Calculated properties

At the LAK ΔSCF on r2SCAN geometries level, a Zn atom (neighbours O at 1.95, 2.01 and 2.08 Å; H at 1.64 Å; nearest metal Zn at 3.01 Å; 1.64 Å from the defect) at interstitial H (charge -1; as H on metal; nearest metals Zn at 1.6 Å, Zn at 1.8 Å, In at 2.7 Å, Zn at 3.2 Å and Zn at 3.6 Å) in a-InGaZnO4 obtained at a quenching rate of 270 K ps⁻¹ (remark: not checked against measurements; a learned potential made the glass; the structure isn't a minimum in HSE06; usually not the lowest form at this charge; without the cell's charged background, about 0.2 eV higher per unit of positive charge) shows a core-electron binding energy shift ΔCEBE of Zn 2p from the Zn mean in the defect-free film of -0.07 eV.

At the rev-vdW-DF2//r2SCAN+rVV10 level, the etch step (*O)3Si(SH) + HF(g) + H2O(g) → (*O)2SiF(SH) + *OH + H2O(g) (HF breaking the Si-O back bond, with H2O as the proton's relay) on α-cristobalite SiO2(101) surface with 4.9 single silanols/nm² (computational cell spanning 1.63 nm² in the surface plane) (remark: not checked against measurements) shows a coadsorption energy E_coads of both reactant molecules (negative = bound) of -1.32 eV, a reaction energy from separated reactants to separated products of 0.57 eV, a ΔE_rxn (separated reactants → separated products, best site found) of -0.38 eV and a ΔE (separated reactants → adsorbed products) of 0.07 eV.

At the PBEsol ΔSCF on r2SCAN+rVV10 geometries level, an I atom (in HISi; bonded to Si, and to Ru of the surface) of reacted SiH2I2 (split into HISi (on O and Ru), H (on Ru) and I (on Ru)) on (2×2)-O_hcp/Ru(0001) at θ_O = 0.25 (adsorption density 0.99 nm⁻²) (remark: not checked against measurements; other products may be lower) shows a ΔBE(I 3d5/2) vs. I bonded to Si in SiH2I2(g) (adsorbate-free surface work function Φ added) of -1.90 eV.